1. α-cristobalite SiO2(101) with 4.9 single silanols per nm², band of the bend of OH bonded to Si (mixed with the Si-O stretch of OH bonded to Si; motion of the slab's own bonds; 5 modes per cell) at the reacting site after the step O-SiMe3* + Al2Me6 → O-Al2Me5* + SiMe4 (earlier: SiMe3(NMe2) binds at O-H and loses NMe2 as HNMe2), 1.6 nm² cell: PBEsol (remark: not checked against measurements; the product may have lower forms) out-of-plane IR intensity per cell 260 km/mol